Computed values

crystal; space group; functional; density [g/cm3]; energy above the lowest-energy combination of other phases [meV/atom]; cohesive energy [eV/atom]; total density of states (TDOS) at EF [per eV per atom]
tetragonal Ga4HgRh5; P4/mmm, no. 123; DFT-r2SCAN; 11.62; -10; 4.51; 0.23